a Ge dangling bond (backed by three Ge) near the interface of Al2O3 on Ge(001), 0.7 Å into the Ge from interface 1, the upper (001) face of Ge against Al2O3, total charge +1, reaction: Ge-H → bare Ge + H in a nearby bond by r²SCAN (remark: one path at one site in one model; the bonds that change differ from those named; an end point may not be fully relaxed; more than one step, with one saddle converged; not checked against measurements) → energy of the transition state relative to the neutral passivated site alone and a hole at the valence edge of Ge 1.03 eV